DFT results

formula	case	theory	remark	result
clean Ru(0001)	reaction Hf(MeCp)2Me(OMe) → C14H19HfO* + H* (by C-H scission; Hf(MeCp)2Me(OMe) = methoxo(methyl)bis(methylcyclopentadienyl)hafnium) at a full inhibitor layer of 3-hexyne (bound by hexyne → C6H9* + ½ H2; 3.2 per nm²), cell footprint 1.57 nm²	optB88-vdW//r²SCAN+rVV10	not checked against measurements; a product has no bond to the surface, and might desorb	final-state energy with products adsorbed, relative to reactants at infinite separation 0.41 eV
SiH4(a) + Br(a) → SiH3(a) + HBr(a) on NbSi2(10-12) (Si-terminated)	-	r²SCAN+rVV10//rev-vdW-DF2	not checked against measurements	surface reaction energy ΔE, each adsorbate in its own cell 1.33 eV
elementary step TiBr4* → TiBr3* + Br* on the Si-terminated (210) surface of TiSi (cell with b < c < a)	-	rev-vdW-DF2	this method puts whole depositions too far uphill	surface reaction energy ΔE, each adsorbate in its own cell -0.24 eV
methylated a-SiO2 (SiOCH model) with 2.8 Si-CH3 and 1.4 OH per nm²	reaction C-H* + RuO4 → C-(RuO4·H)* at a full inhibitor layer of acetic acid (bound by AcOH + OH* → C2H3O2* + H2O; 0.7 per nm²), cell footprint 1.45 nm²	ωB97M-V//r²SCAN+rVV10	not checked against measurements; one patch of a glass that a learned potential made; the slab may have a lower form	final-state energy with products adsorbed, relative to reactants at infinite separation -2.14 eV
TaNI4(a) + H(a) → TaNI3(a) + HI(a) on an ε-TaN(10-11) slab terminated by N atoms	-	r²SCAN+rVV10//rev-vdW-DF2	this method puts whole depositions too far uphill	surface reaction energy ΔE, each adsorbate in its own cell 1.35 eV
surface reaction cyclo[C(CH2CH3)CH2CH2CH2CH2](ads) → cyclo[C(CH2CH3)CH2CH2CH2CH](ads) + H(ads) on Rh(211)	-	r²SCAN+rVV10//rev-vdW-DF2	not checked against measurements; the slab's lower magnetic state isn't used	surface reaction energy ΔE, each adsorbate in its own cell -0.75 eV
bond-breaking step that turns adsorbed Hf(NH2) into adsorbed Hf(NH) plus hydrogen adatom on Hf/N-terminated HfN(100)	-	RPBE//rev-vdW-DF2	this method puts whole depositions too far uphill; the program warned about an electronic state	surface reaction energy ΔE, each adsorbate in its own cell -0.56 eV
reaction Co(Cp)* + O* → Co(cyclo[CCHCHCHCH])* + OH* on Co(0001)	-	optB88-vdW//rev-vdW-DF2	this method puts whole depositions too far uphill	surface reaction energy ΔE, each adsorbate in its own cell 0.57 eV
amorphous HfO2 with 6.7 OH/nm²	reaction Hf(NMe2)4 → HfC8H24N4(H)* (in which the surface's O-H bond parts, with what it took from the surface in brackets; Hf(NMe2)4 = tetrakis(dimethylamido)hafnium) at a full inhibitor layer of butanethiol (bound by BuSH + OH* → C4H9S* + H2O; 3.3 per nm²), cell footprint 1.19 nm²	HSE06-D3(BJ)//r²SCAN+rVV10	not checked against measurements; one patch of a glass that a learned potential made	final-state energy with products adsorbed, relative to reactants at infinite separation -1.68 eV
Ir(111) with 3.9 Br/nm² on the terrace	etch step *IrBr + *Br → IrBr2(g) (the Ir is an adatom, and takes Br from the terrace), simulation cell with a 1.02 nm² cross-section parallel to the surface	rev-vdW-DF2//r²SCAN+rVV10	not checked against measurements; its electronic state is in doubt; the open-shell product is less sure	ΔE to the separated products 4.58 eV; reaction energy of the product desorption step 4.69 eV
H/Si(001)-(2×1)	reaction H* + H* → H2(g) (recombinative desorption; both atoms leave one Ge atom) with both atoms from the first of two neighbouring top atoms that aren't dimerised (GeH-H and GeH-H), cell cross-section 2.36 nm² parallel to the surface	RPBE//r²SCAN+rVV10	not checked against measurements	E_rxn to fully separated products 0.48 eV; reaction energy to the adsorbed products, before desorption 0.93 eV
the reaction SiFI3* → SiFI2* + I* on Co/Si-terminated CoSi(100)	-	RPBE//rev-vdW-DF2	not checked against measurements	surface reaction energy ΔE, each adsorbate in its own cell -0.65 eV